First-principles data

According to r²SCAN, the (0001) surface of GeAs (P-3m1) has a surface energy σ of 0.20 J/m^2.

According to r2SCAN+rVV10, the (110) surface of CuMg2InSe4 (Cm) has a surface energy σ of 0.60 J/m^2.